Relaxed structures from a DFT study of Zr(NMe2)4 adsorbed on 4H-SiC(0001), with one H on each top Si atom

They can include metastable forms and reference structures, such as a clean host or a free molecule. Learned potentials proposed many of the starting structures, and made any amorphous part.

A slab (C56H48N4Si48Zr), relaxed in r2SCAN+rVV10 with the first 36 atoms held:
157
Lattice="10.6518 0 0 -5.3259 9.2248 0 0 0 35" pbc="T T F"
H 0 0 5
H 5.326 0 5
H 2.663 1.537 5
H 7.989 1.537 5
H 0 3.075 5
H 5.326 3.075 5
H -2.663 4.612 5
H 2.663 4.612 5
H 0 6.15 5
H 5.326 6.15 5
H -2.663 7.687 5
H 2.663 7.687 5
C 0 0 6.098
C 5.326 0 6.098
C 2.663 1.537 6.098
C 7.989 1.537 6.098
C 0 3.075 6.098
C 5.326 3.075 6.098
C -2.663 4.612 6.098
C 2.663 4.612 6.098
C 0 6.15 6.098
C 5.326 6.15 6.098
C -2.663 7.687 6.098
C 2.663 7.687 6.098
Si 3.551 0 6.729
Si 8.877 0 6.729
Si 0.888 1.537 6.729
Si 6.213 1.537 6.729
Si -1.775 3.075 6.729
Si 3.551 3.075 6.729
Si 0.888 4.612 6.729
Si 6.213 4.612 6.729
Si -1.775 6.15 6.729
Si 3.551 6.15 6.729
Si -4.438 7.687 6.729
Si 0.888 7.687 6.729
C 3.551 0 8.617
C 8.877 0 8.617
C 0.888 1.537 8.617
C 6.214 1.537 8.617
C -1.775 3.075 8.617
C 3.551 3.075 8.617
C 0.888 4.612 8.617
C 6.214 4.612 8.617
C -1.775 6.15 8.617
C 3.551 6.15 8.617
C -4.438 7.687 8.617
C 0.888 7.687 8.617
Si 0.001 0 9.246
Si 5.326 0 9.245
Si 2.663 1.537 9.246
Si 7.989 1.538 9.246
Si 0 3.075 9.245
Si 5.326 3.075 9.246
Si -2.663 4.612 9.246
Si 2.663 4.612 9.246
Si 0 6.149 9.246
Si 5.326 6.149 9.245
Si -2.663 7.687 9.246
Si 2.663 7.687 9.246
C 0.001 0 11.13
C 5.326 0 11.128
C 2.663 1.537 11.13
C 7.989 1.538 11.13
C 0 3.075 11.128
C 5.326 3.075 11.13
C -2.663 4.612 11.129
C 2.663 4.612 11.13
C 0 6.149 11.129
C 5.326 6.149 11.128
C -2.663 7.687 11.129
C 2.663 7.687 11.13
Si 1.776 -0.001 11.766
Si 7.101 0 11.763
Si -0.887 1.538 11.763
Si 4.439 1.537 11.763
Si 1.775 3.075 11.764
Si 7.102 3.075 11.766
Si -0.888 4.612 11.763
Si 4.439 4.613 11.763
Si -3.55 6.15 11.763
Si 1.775 6.15 11.766
Si -0.887 7.687 11.763
Si 4.439 7.687 11.763
C 1.776 -0.001 13.661
C 7.101 -0.001 13.654
C -0.887 1.538 13.654
C 4.438 1.536 13.655
C 1.775 3.075 13.656
C 7.101 3.075 13.661
C -0.888 4.611 13.653
C 4.439 4.613 13.655
C -3.55 6.15 13.654
C 1.775 6.15 13.661
C -0.886 7.687 13.653
C 4.44 7.687 13.654
Si 10.65 0 14.272
Si 2.664 1.538 14.273
Si 7.99 1.535 14.271
Si -0.002 3.076 14.272
Si 5.324 3.074 14.271
Si -2.662 4.615 14.276
Si 2.664 4.612 14.272
Si -0.004 6.149 14.276
Si 5.328 6.15 14.271
Si -2.659 7.684 14.276
Si 2.665 7.689 14.271
Si 0 9.223 14.272
H 10.637 0.003 15.762
H 2.669 1.547 15.764
H 7.994 1.52 15.761
H -0.003 3.077 15.765
H 5.311 3.075 15.762
H -2.658 4.633 15.767
H 2.67 4.604 15.764
H -0.026 6.14 15.765
H 5.328 6.149 15.764
H -2.639 7.669 15.764
H 2.677 7.702 15.76
H -0.002 9.223 15.765
H 1.848 0.019 17.445
H 6.973 3.056 17.398
H 1.768 6.194 17.386
H -4.251 7.693 17.782
H 0.808 7.58 17.913
H 8.644 3.028 17.969
H 1.032 3.876 18.142
H 5.468 4.927 18.187
C 1.205 6.613 18.232
C -3.647 8.488 18.227
C 7.616 3.244 18.27
H 4.083 0.501 18.503
N 0.14 5.736 18.647
N 7.495 4.605 18.733
N -2.402 7.966 18.735
H 7.325 2.52 19.047
C 0.621 4.418 19.008
H 1.933 6.788 19.042
H -4.246 8.973 19.016
C 6.129 4.951 19.068
Zr -1.798 6.057 19.243
C -1.566 9.015 19.281
H -0.194 3.804 19.416
H 6.072 5.967 19.483
H -0.655 8.598 19.729
H 5.702 4.27 19.822
H 1.405 4.463 19.779
H 3.246 0.366 20.066
N -1.625 5.996 21.307
H 0.309 6.818 21.301
H 7.153 5.131 21.695
C -0.462 6.497 22.007
C -2.628 5.518 22.23
H -0.014 5.725 22.653
H -0.705 7.355 22.653
H -2.244 4.703 22.864
H -2.978 6.313 22.907

A slab (C56H48N4Si48Zr), relaxed in r2SCAN+rVV10 with the first 36 atoms held:
157
Lattice="10.6518 0 0 -5.3259 9.2248 0 0 0 35" pbc="T T F"
H 0 0 5
H 5.326 0 5
H 2.663 1.537 5
H 7.989 1.537 5
H 0 3.075 5
H 5.326 3.075 5
H -2.663 4.612 5
H 2.663 4.612 5
H 0 6.15 5
H 5.326 6.15 5
H -2.663 7.687 5
H 2.663 7.687 5
C 0 0 6.098
C 5.326 0 6.098
C 2.663 1.537 6.098
C 7.989 1.537 6.098
C 0 3.075 6.098
C 5.326 3.075 6.098
C -2.663 4.612 6.098
C 2.663 4.612 6.098
C 0 6.15 6.098
C 5.326 6.15 6.098
C -2.663 7.687 6.098
C 2.663 7.687 6.098
Si 3.551 0 6.729
Si 8.877 0 6.729
Si 0.888 1.537 6.729
Si 6.213 1.537 6.729
Si -1.775 3.075 6.729
Si 3.551 3.075 6.729
Si 0.888 4.612 6.729
Si 6.213 4.612 6.729
Si -1.775 6.15 6.729
Si 3.551 6.15 6.729
Si -4.438 7.687 6.729
Si 0.888 7.687 6.729
C 3.551 0 8.617
C 8.877 0 8.617
C 0.888 1.537 8.617
C 6.214 1.537 8.616
C -1.775 3.075 8.617
C 3.551 3.075 8.617
C 0.888 4.612 8.616
C 6.214 4.612 8.617
C -1.775 6.15 8.617
C 3.551 6.15 8.617
C -4.438 7.687 8.616
C 0.888 7.687 8.617
Si 0 -0.001 9.246
Si 5.326 0 9.246
Si 2.663 1.537 9.246
Si 7.989 1.537 9.246
Si 0 3.075 9.246
Si 5.326 3.074 9.246
Si -2.663 4.612 9.246
Si 2.663 4.612 9.246
Si 0 6.149 9.246
Si 5.326 6.15 9.246
Si -2.663 7.687 9.246
Si 2.663 7.687 9.246
C 0 -0.001 11.129
C 5.326 0 11.129
C 2.663 1.537 11.13
C 7.988 1.537 11.129
C 0 3.075 11.129
C 5.326 3.074 11.129
C -2.663 4.612 11.13
C 2.663 4.612 11.129
C 0 6.149 11.129
C 5.326 6.15 11.129
C -2.664 7.687 11.129
C 2.663 7.687 11.13
Si 1.776 -0.001 11.764
Si 7.101 -0.001 11.765
Si -0.888 1.537 11.761
Si 4.439 1.536 11.766
Si 1.776 3.074 11.764
Si 7.101 3.075 11.764
Si -0.887 4.612 11.764
Si 4.439 4.612 11.761
Si -3.55 6.15 11.765
Si 1.775 6.149 11.766
Si -0.888 7.687 11.761
Si 4.438 7.687 11.764
C 4.439 4.611 13.649
C -0.888 7.686 13.648
C 1.775 -0.001 13.658
C 7.101 -0.001 13.657
C -0.888 1.537 13.65
C 4.439 1.536 13.66
C 1.776 3.074 13.658
C 7.101 3.075 13.658
C -0.888 4.612 13.657
C -3.55 6.15 13.659
C 1.775 6.149 13.66
C 4.438 7.687 13.658
Si -0.001 0.002 14.269
Si 2.663 1.536 14.274
Si 7.99 1.536 14.27
Si -0.001 3.073 14.269
Si 5.325 3.076 14.272
Si -2.662 4.612 14.275
Si 2.666 4.612 14.27
Si 5.324 6.147 14.271
Si -0.003 6.152 14.276
Si -2.659 7.687 14.275
Si 2.662 7.687 14.276
Si -0.001 9.219 14.275
H -0.008 0.015 15.76
H 2.66 1.535 15.767
H 8.003 1.537 15.761
H -0.008 3.06 15.76
H 5.321 3.09 15.762
H -2.662 4.612 15.767
H 2.685 4.607 15.76
H 5.313 6.135 15.76
H -0.024 6.168 15.764
H -2.639 7.694 15.766
H 2.663 7.69 15.768
H -0.005 9.192 15.763
H 0.875 4.566 17.37
H -4.507 7.821 17.413
H 6.3 1.444 17.464
H 4.571 1.345 17.805
H 1.627 6.075 17.896
H 6.938 6.339 17.952
H -1.516 4.093 18.143
H 1.718 0.806 18.242
C 5.563 1.208 18.245
C 0.971 5.261 18.216
C -4.026 7.336 18.274
H 2.502 8.949 18.486
N -0.31 5.773 18.632
N -2.897 8.096 18.749
N 0.401 9.087 18.736
H 5.69 1.959 19.043
C -1.231 4.719 19.004
H 1.476 4.709 19.027
C 2.065 0.226 19.111
H 5.854 7.22 19.052
Zr -0.962 7.619 19.243
C 1.731 8.87 19.269
H -2.158 5.139 19.418
H 2.926 0.765 19.532
H 1.821 7.866 19.704
H -0.809 4.056 19.775
H 1.266 0.252 19.868
H 7.31 0.366 20.061
H 0.743 6.11 21.262
N -0.9 7.419 21.305
H -2.553 8.643 21.728
C 0.099 6.623 21.983
C -1.792 8.055 22.246
H -0.361 5.851 22.619
H 0.744 7.233 22.635
H -2.316 7.317 22.874
H -1.255 8.733 22.929

A slab (C56H48N4Si48Zr), relaxed in r2SCAN+rVV10 with the first 36 atoms held:
157
Lattice="10.6518 0 0 -5.3259 9.2248 0 0 0 35" pbc="T T F"
H 0 0 5
H 5.326 0 5
H 2.663 1.537 5
H 7.989 1.537 5
H 0 3.075 5
H 5.326 3.075 5
H -2.663 4.612 5
H 2.663 4.612 5
H 0 6.15 5
H 5.326 6.15 5
H -2.663 7.687 5
H 2.663 7.687 5
C 0 0 6.098
C 5.326 0 6.098
C 2.663 1.537 6.098
C 7.989 1.537 6.098
C 0 3.075 6.098
C 5.326 3.075 6.098
C -2.663 4.612 6.098
C 2.663 4.612 6.098
C 0 6.15 6.098
C 5.326 6.15 6.098
C -2.663 7.687 6.098
C 2.663 7.687 6.098
Si 3.551 0 6.729
Si 8.877 0 6.729
Si 0.888 1.537 6.729
Si 6.213 1.537 6.729
Si -1.775 3.075 6.729
Si 3.551 3.075 6.729
Si 0.888 4.612 6.729
Si 6.213 4.612 6.729
Si -1.775 6.15 6.729
Si 3.551 6.15 6.729
Si -4.438 7.687 6.729
Si 0.888 7.687 6.729
C 3.551 0 8.617
C 8.877 0 8.617
C 0.888 1.537 8.617
C 6.214 1.537 8.617
C -1.775 3.074 8.617
C 3.551 3.075 8.617
C 0.888 4.612 8.617
C 6.214 4.612 8.617
C -1.775 6.15 8.617
C 3.551 6.15 8.617
C -4.438 7.687 8.617
C 0.888 7.687 8.617
Si 0.001 0 9.246
Si 5.327 0 9.245
Si 2.663 1.537 9.246
Si 7.989 1.537 9.245
Si 0 3.075 9.246
Si 5.326 3.075 9.246
Si -2.662 4.612 9.245
Si 2.664 4.612 9.246
Si 0 6.149 9.246
Si 5.326 6.149 9.245
Si -2.663 7.688 9.245
Si 2.663 7.687 9.246
C 0.001 0 11.13
C 5.327 0 11.128
C 2.663 1.537 11.129
C 7.989 1.536 11.129
C 0.001 3.075 11.13
C 5.326 3.075 11.129
C -2.662 4.611 11.128
C 2.664 4.612 11.129
C 0.001 6.149 11.13
C 5.326 6.149 11.129
C -2.662 7.688 11.129
C 2.663 7.687 11.129
Si 1.776 0 11.766
Si 7.102 0 11.764
Si -0.887 1.538 11.764
Si 4.438 1.536 11.762
Si 1.776 3.075 11.765
Si 7.101 3.074 11.762
Si -0.887 4.612 11.766
Si 4.439 4.612 11.766
Si -3.55 6.149 11.76
Si 1.777 6.149 11.764
Si -0.886 7.687 11.761
Si 4.438 7.688 11.763
C -3.55 6.149 13.648
C 7.102 0 13.659
C -0.887 1.538 13.655
C 4.437 1.535 13.653
C 1.776 3.075 13.655
C 7.101 3.073 13.653
C -0.888 4.612 13.661
C 4.439 4.612 13.661
C 1.777 6.149 13.656
C -0.885 7.687 13.652
C 4.438 7.688 13.654
C -3.55 9.223 13.662
Si 5.325 0 14.271
Si 10.65 0.001 14.274
Si 2.663 1.54 14.276
Si 7.99 1.538 14.273
Si 0.003 3.073 14.278
Si 5.326 3.07 14.269
Si 2.663 4.611 14.279
Si 7.984 4.612 14.269
Si 0.002 6.151 14.27
Si 5.329 6.153 14.269
Si -2.659 7.682 14.268
Si 2.664 7.686 14.273
H 5.32 -0.001 15.764
H 10.637 0.004 15.764
H 7.99 1.543 15.765
H 2.667 1.554 15.766
H 0.015 3.065 15.767
H 5.326 3.051 15.759
H 2.656 4.61 15.77
H 7.961 4.613 15.758
H 0.009 6.163 15.76
H 5.339 6.171 15.758
H -2.646 7.658 15.756
H 2.666 7.683 15.765
H -1.087 4.959 17.396
H 5.346 4.459 17.469
H -3.856 8.647 17.476
H 3.016 0.221 17.773
H -1.092 3.291 17.976
H 3.967 5.434 17.985
H 5.402 2.018 18.138
H 0.909 6.443 18.057
C -0.831 4.315 18.249
C -3.265 9.181 18.235
C 4.656 4.648 18.303
H 10.046 0.385 18.523
N 0.566 4.414 18.589
N 1.371 1.13 18.708
N 3.935 3.455 18.679
C 0.957 5.768 18.925
C 4.829 2.364 19.012
H -3.064 8.462 19.047
H -1.48 4.625 19.087
H 5.26 5.039 19.137
Zr 1.982 3.048 19.172
C 0.084 0.791 19.28
H 1.99 5.795 19.297
H 4.268 1.498 19.39
H -0.402 1.677 19.71
H 0.322 6.193 19.718
H 5.552 2.646 19.793
H 0.171 0.048 20.087
N 1.877 3.224 21.235
H -0.173 3.688 21.237
H 3.905 2.834 21.617
C 0.645 3.503 21.939
C 2.974 3.032 22.154
H 0.344 2.67 22.594
H 0.736 4.396 22.579
H 2.796 2.187 22.838
H 3.14 3.923 22.781
